Simulation summary

gaseous triethylantimony (SbEt3), Sb atom (bonded to 3 C), free molecule by PBEsol ΔSCF on r2SCAN+rVV10 geometries (remark: its lab check passed, but lacked some of these elements; its calibration, in a metal, may not carry over) → Sb 3d5/2 BE (vs. E_vac, one-point calibration to experiment) 533.99 eV
gaseous tris(dimethylamido)antimony (Sb(NMe2)3), Sb atom (bonded to 3 N), free molecule by RPBE ΔSCF on r2SCAN+rVV10 geometries (remark: its lab check passed, but lacked some of these elements; its calibration, in a metal, may not carry over) → Sb 3d5/2 BE (vs. E_vac, one-point calibration to experiment) 534.60 eV
gaseous antimony trihydride (SbH3), Sb atom (bonded to 3 H), free molecule by PBEsol ΔSCF on r2SCAN+rVV10 geometries (remark: its lab check passed, but lacked some of these elements; its calibration, in a metal, may not carry over) → Sb 3d5/2 BE (vs. E_vac, one-point calibration to experiment) 535.55 eV
gaseous trimethylantimony (SbMe3), Sb atom (bonded to 3 C), isolated molecule by RPBE ΔSCF on r2SCAN+rVV10 geometries (remark: its lab check passed, but lacked some of these elements; its calibration, in a metal, may not carry over) → Sb 3d5/2 BE (vs. E_vac, one-point calibration to experiment) 534.33 eV